Q: What does DFT (r2SCAN) give for an O vacancy with added Se near the interface of amorphous Al2O3 on amorphous InGaZnO4 (0.2 Å into the amorphous InGaZnO4 from interface 1) (remark: one site in one model; a lower structure may be missing; its depth differs with its charge; not checked against measurements)?
A: The E_bind of Se (isolated-atom reference, positive = stable against loss of the atom), same charge +2 with and without the atom is 1.60 eV.